Calculated properties

In5SbAs4 (space group I-4m2) by GFN1-xTB (tight binding) -> volume 29.4 Å³/atom
Mo$_{2}$SSe$_{3}$, ultrathin sheet, -1.5% biaxial strain in its plane by rSCAN (remark: doubtful) -> ionization energy 5.85 eV
V2N3 (space group P-3m1) by DFT (r2SCAN) -> calculated band gap 0.00 eV
hexagonal WSeTe (space group P-6m2) by GW (G0W0 from PBEsol) -> calculated band gap 0.97 eV
tetragonal VNbO$_{4}$ (space group I-4m2), spins ferromagnetic by DFT (PBEsol) -> energy of formation -2.56 eV/atom
rhombohedral BaCo$_{2}$SbAsO$_{8}$ (space group R3), on the lattice of BaCo2AsPO8 by DFT (PBE) -> density of states within about 0.4 eV of the Fermi level 0.315 states/eV per atom, spin polarisation near the Fermi level -94.73 %, largest spin moment on one atom 2.543 μB
CuCo2AlO4 (space group C2/m) by PET-OMAD-S (machine-learned potential) -> shear modulus (Hill average) 79.61 GPa, Young's modulus (Hill average) 209.4 GPa
pyrochlore La$_{2}$Ti$_{2}$O$_{7}$ by DFT (PBEsol) -> calculated band gap 2.87 eV; vs measured: La2Ti2O7 (P21): optical gap = 4.0 eV